Simulation summary

We ran PET-OMat-S (machine-learned potential) on orthorhombic Al4 Co4 Ru2 Ti1 W1 [Pmm2] and found that its ΔH_f is -0.49 eV per atom.
We ran DFT-HSE06 on rhombohedral N2 P1 W3 [R32] (remark: doubtful: it includes the strain energy of another functional's geometry) and found that its ΔH_f is 0.11 eV per atom.
When Na2HgSnSe4 [I-4] is calculated with r²SCAN+D3(BJ) (remark: doubtful: it includes the strain energy of another functional's geometry), the ΔH_f is -0.75 eV per atom.
When orthorhombic Mg2 Ni1 O2 S2 [Cmmm] is calculated with TPSS (remark: doubtful: it includes the strain energy of another functional's geometry), the ΔH_f is -1.28 eV per atom.
We ran GAM on tetragonal B1 In2 Sb3 [I4̄m2] (remark: doubtful: it includes the strain energy of another functional's geometry) and found that its ΔH_f is 0.42 eV per atom.
When tetragonal Ag2 La4 O1 [I4/mmm] is calculated with MACE-MPA-0 (machine-learned potential), the ΔH_f is -0.94 eV per atom.
We ran PET-OMAD-S (machine-learned potential) on orthorhombic ordered In₀.₂Ga₀.₈Sb [Imm2] and found that its ΔH_f is -0.11 eV per atom.
When cubic ordered CoAl₀.₅Ga₁.₅ [Pn3̄m] is calculated with PET-OMat-S (machine-learned potential), the ΔH_f is -0.20 eV per atom.
We ran DFT-r2SCAN on tetragonal yttrium platinum borocarbide (YPt₂B₂C) [I4/mmm] and found that its ΔH_f is -0.72 eV per atom.
When hexagonal Ga1 Hf2 Mn3 [P6₃/mmc] is calculated with DFT-HSE06 (remark: doubtful: it includes the strain energy of another functional's geometry), the ΔH_f is 0.62 eV per atom.
When orthorhombic Ag1 Au1 Pd2 Zn1 [Cmcm] is calculated with SG4, the ΔH_f is -0.31 eV per atom.
We ran mBEEF on tetragonal Ce1 Fe2 P2 [I4/mmm] (remark: doubtful: it includes the strain energy of another functional's geometry) and found that its ΔH_f is -0.86 eV per atom.
When orthorhombic calcium ruthenium trioxide (CaRuO₃) [Cmcm] is calculated with DFT-PBEsol, the ΔH_f is -1.88 eV per atom.
When Ta4Co3Ir3Al6 [Fmm2] is calculated with SOGGA (remark: doubtful: it includes the strain energy of another functional's geometry), the ΔH_f is -0.32 eV per atom.
When orthorhombic Fr2 Ni3 Te4 [Fmmm] is calculated with DFT-PBEsol, the ΔH_f is -0.42 eV per atom.
We ran DFT (LDA) on trigonal Ge2 Se2 Sn1 Te1 [P3m1] (remark: doubtful: it includes the strain energy of another functional's geometry) and found that its ΔH_f is -0.25 eV per atom.
We ran N12 on Ca4RhAu3 [R-3m] (remark: doubtful: it includes the strain energy of another functional's geometry) and found that its ΔH_f is -0.51 eV per atom.
When MgYAu2Zn2 [P-3m1] is calculated with PET-MAD-S 1.6 (machine-learned potential), the ΔH_f is -0.62 eV per atom.
We ran SG4 on orthorhombic Ir2 Mg1 Rh1 Y3 Zn2 [Amm2] (remark: doubtful: it includes the strain energy of another functional's geometry) and found that its ΔH_f is -0.61 eV per atom.
We ran MACE-MPA-0 (machine-learned potential) on orthorhombic ordered Ca₄Mg₁.₅Zn₁.₅ [Amm2] and found that its ΔH_f is -0.11 eV per atom.
When orthorhombic Ca1 F4 H2 [Fddd] is calculated with MS-B86bl (remark: doubtful: it includes the strain energy of another functional's geometry), the ΔH_f is -2.42 eV per atom.
We ran DFT-PBEsol on Cd3Hg2S2Te3 [Cm] and found that its ΔH_f is -0.30 eV per atom.
When monoclinic Ag1 Ca1 S3 Y1 [P2₁/m] is calculated with r²SCAN+SOC (remark: doubtful: it includes the strain energy of another functional's geometry), the ΔH_f is -1.82 eV per atom.
When NaLiSeO4 [I-4] is calculated with DFT-PBEsol, the ΔH_f is -1.45 eV per atom.
When tetragonal ordered Sr₂NiPt₃Si₃.₅Ge₀.₅ [I4̄2m] is calculated with DFT-PBEsol, the ΔH_f is -0.85 eV per atom.
When a sheet of Cu2TeCl6 [R-3] (1 layer) is calculated with rev-vdW-DF2, the ΔH_f is -0.59 eV per atom.
When tetragonal O6 Ta2 W1 [P4₂/mnm] is calculated with DFT-PBEsol, the ΔH_f is -2.42 eV per atom.
We ran DFT-PBEsol on monoclinic ordered Tl₈Al₀.₅Ga₀.₅ [C2/m] and found that its ΔH_f is 0.06 eV per atom.
We ran DFT-PBEsol on tetragonal Ca1 Ir1 Sn3 [I4mm] and found that its ΔH_f is -0.42 eV per atom.
When Al2CO [I-42d] is calculated with LAK (remark: doubtful: it includes the strain energy of another functional's geometry), the ΔH_f is -1.42 eV per atom.
We ran PET-OMAD-S (machine-learned potential) on Ca3Mg4Y2 [P-3m1] and found that its ΔH_f is -0.03 eV per atom.
We ran r²SCAN+SOC on monoclinic Ga1 Ge3 Ta4 V4 [P2/m] and found that its ΔH_f is -0.29 eV per atom.